At the r²SCAN+rVV10 level, a full inhibitor layer of ethanol (bound by EtOH → C2H5O* + ½ H2) on bare ruthenium(0001) (1.57 nm² supercell, coverage of 5.7 molecules/nm²) shows a mean d(O-Ru) of the bonds to the surface of 2.17 Å, an average total Bader charge of the largest chemisorbed fragment of a molecule of -0.54 e and a change in the cell's dipole moment from the uninhibited surface (positive if its positive end points outward) of 1.57 e Å.